First-principles data

Compound & Space group & System & Functional & Remark & Result \\
\hline
Ge$_2$ZrSnO$_6$ & R3m & under 3 GPa pressure & PBEsol & without LO-TO splitting & top zone-centre optical mode 801 cm^-1 \\
ScInAlN3 & Imm2 & - & PBE & - & harmonic mean of the directional hole effective masses 0.484 m₀ \\